CdInSbTe (R3m) was studied in Boltzmann equation in r2SCAN+rVV10, where its share of the lattice thermal conductivity that is tunnelling between modes at 300 K by the Boltzmann equation in r2SCAN equals 1.05 %, its ratio of the lattice thermal conductivity in r2SCAN with dispersion forces at 300 K in the best direction to that in the worst equals 1.05, its lattice thermal conductivity in r2SCAN with dispersion forces at 300 K in the worst direction equals 5.27 W/(m K), its mean width of the phonons, as a share of their frequency, in r2SCAN with dispersion forces at 300 K equals 1.9 % and its mean lattice thermal conductivity at 300 K by the Boltzmann equation in r2SCAN equals 5.45 W/(m K).

LiVO3 (P21/c, no. 14) was studied in r2SCAN meta-GGA, where its lattice thermal conductivity in its best direction at 300 K by the Boltzmann equation in r2SCAN equals 2.31 W/(m K).

BSe (R-3m, no. 166) was studied in HSE06 hybrid DFT, where its calculated least direct gap equals 3.94 eV.

A (3 0 1) slab of Ag8In (I4/mmm, no. 139) was studied in r2SCAN meta-GGA, where its work function equals 4.45 eV.

Ga4Sb3As (P-43m) was studied in HSE06 hybrid DFT, where its calculated least direct gap equals 0.71 eV. In the lab, GaAs0.25Sb0.75 (alloy, F-43m) shows a band gap of 0.68 eV (polycrystal, 300 K, optical).

Within r2SCAN+rVV10, ScInS3 (Cmc21, no. 36) is found to have a shear modulus of 20 GPa and a Young's modulus of 51 GPa.

CsPrCdTe3 (Cmcm, no. 63) was studied in HSE06 hybrid DFT (remark: 4f levels left out), where its calculated least direct gap equals 2.22 eV.

CdAs2 (Pna21, no. 33) was studied in r2SCAN+rVV10, where its volume equals 27.0 Å³ per atom.

Within HSE06 hybrid DFT, ferroelectric LiTaO3 (R3c) is found to have a calculated least direct gap of 5.43 eV. In experiments on LiTaO3 (R3c), the smallest direct gap is 4.9 eV (298 K).

Within r2SCAN meta-GGA, TaNbO4 (C2/m) is found to have a lattice thermal conductivity in its best direction at 300 K by the Boltzmann equation in r2SCAN of 14.74 W/(m K).

A (1 1 0) slab of NiSb2O4 (P42/mbc, no. 135) was studied in r2SCAN+U+rVV10, where its ionization potential equals 6.16 eV.

Ti2PtGa (P4/mmm) was studied in r2SCAN meta-GGA, where its density equals 9.64 g/cm³, its energy above competing phases equals 10 meV/atom, its cohesive energy equals 5.24 eV/atom and its states at Fermi level equals 0.60 per eV per atom.

A (0001) slab of GdY2Ni9 (R-3m, no. 166) was studied in r2SCAN meta-GGA, where its work function equals 3.07 eV.

Ge2VO6 (C2/c, no. 15) was studied in r2SCAN+U, where its energy of formation equals -2.01 eV per atom.

YPd2O4 (I41/a) was studied in r2SCAN meta-GGA, where its net moment equals 0.00 μB per atom.

Within r2SCAN meta-GGA, B2 LuMg (Pm-3m, no. 221) is found to have a bulk modulus of 48 GPa.

Within r2SCAN meta-GGA, Sc4GeS3 (Cmmm) is found to have a net moment of 0.00 μB per atom.

CrNbO4 (I41md, no. 109) was studied in r2SCAN+U, where its net moment equals 0.00 μB per atom.

MoNi4 (I4/m) was studied in phonons alone in r2SCAN, at 300 K, where its mean free path of electrons at 300 K in r2SCAN, with any correction for spin-orbit coupling equals 3.8 nm and its phonon-limited resistivity at 300 K in r2SCAN, with any correction for spin-orbit coupling equals 33.51 μΩ cm.

Within r2SCAN meta-GGA, a (10-11) slab of CuPt-ordered In0.5Ga0.5P (remark: may be polar) is found to have a surface energy of 0.93 J/m².

Within phonons at Γ and the response to a field (r2SCAN), BaGe2O5 (Cmce, no. 64) is found to have a static permittivity, as AMSET was given it of 13.5 and a polar phonon's effective energy of 52 meV.

Within Boltzmann equation in r2SCAN, CuGeAsTe (R3m, no. 160) is found to have a mean width of the phonons, as a share of their frequency, in r2SCAN at 300 K of 0.8 %.

Ge(SO4)2 (C2/c, no. 15) was studied in r2SCAN+rVV10, where its shear modulus equals 13 GPa and its Young's modulus equals 31 GPa.

TlHoTe4 (P4/nbm, no. 125) was studied in r2SCAN meta-GGA, where its energy of formation equals -0.81 eV per atom.

Within r2SCAN meta-GGA, Mn2ZnC (P63/mmc, no. 194) is found to have a volume of 11.4 Å³ per atom.

Within r2SCAN+rVV10, BaSrMgP2 (Cmc21, no. 36) is found to have an energy of formation of -1.25 eV per atom.

Within r2SCAN+rVV10, L12 CrPt3 (Pm-3m) is found to have a ratio of the second-greatest to the greatest of the three principal plasma energies of 1, a share of sunlight that a flat surface absorbs of 32 %, a transmittance of daylight through a film 10 nm thick of 16 %, a plasmonic quality −ε1/ε2 at 633 nm of 0.23, a reflectance at 633 nm of 63 % and a contrast of the reflectance between polarisations at 633 nm of 0 points.

Cd3TeS2 (Fdd2, no. 43) was studied in Boltzmann equation in r2SCAN+rVV10, where its share of the lattice thermal conductivity that is tunnelling between modes at 300 K by the Boltzmann equation in r2SCAN equals 7.31 %, its ratio of the best direction's lattice thermal conductivity to the worst's at 300 K by the Boltzmann equation in r2SCAN equals 1.12, its lattice thermal conductivity in its worst direction at 300 K by the Boltzmann equation in r2SCAN equals 2.39 W/(m K), its mean width of the phonons, as a share of their frequency, at 300 K by the Boltzmann equation in r2SCAN equals 1.82 % and its mean lattice thermal conductivity at 300 K by the Boltzmann equation in r2SCAN equals 2.56 W/(m K).

Within Meep, on PBEsol, Mg6Cu16Si7 (Fm-3m) (gap: HSE06, wavelength: 365, period: 100, width: 30, height: 150) is found to have a wire-grid extinction ratio at 365 nm of 28.6 dB and a wire-grid transmittance at 365 nm of 71 %.

Cu5Si2 (Cmcm, no. 63) was studied in r2SCAN meta-GGA, where its net moment equals 0.00 μB per atom.

In11S16 (P-4m2, no. 115) was studied in r2SCAN+rVV10, where its plasma frequency along a equals 2.10 eV, its plasma frequency along b equals 2.10 eV, its plasma frequency along c equals 1.85 eV and its highest plasma frequency of any direction equals 2.10 eV.

A (1 1 0) slab of NbAs (I41md, no. 109) was studied in r2SCAN+rVV10, where its work function equals 4.04 eV.